Computed values

With HSE06 on r²SCAN geometries, we obtain for an O atom (bonded to 3 In and 1 Ga; to 2 In and 1 Ga without the defect; 2.53 Å from the defect) at an O vacancy holding one H (charge -1; as H on metal; the missing O was bonded to 1 In, 1 Ga and 2 Zn; nearest metals Zn at 1.7 Å, Zn at 1.8 Å, Ga at 1.8 Å, In at 2.6 Å and Zn at 3.3 Å) in a-InGaZnO4 obtained at a quenching rate of 270 K ps⁻¹ (remark: such values missed their lab check; a learned potential made the glass; it may ionize in a larger cell; metals trap two of the electrons, and in HSE06 such forms are almost never as stable as charge +1) a ¹⁷O quadrupole coupling C_Q (eQV_zz/h) of 3.89 MHz.

With scalar-relativistic Hartree-Fock, we obtain for an isolated neutral Ti–Cd atom pair (lowest electronic state found, head-on collision, by centre-of-mass energy) (remark: not checked against measurements) a minimum interatomic separation R_min in a collision at 3 eV of 2.181 Å, a minimum interatomic separation R_min in a collision at 10 eV of 1.762 Å, a minimum interatomic separation R_min in a collision at 30 eV of 1.423 Å, a minimum interatomic separation R_min in a collision at 100 eV of 1.089 Å, a minimum interatomic separation R_min in a collision at 300 eV of 0.830 Å and a minimum interatomic separation R_min in a collision at 1000 eV of 0.603 Å.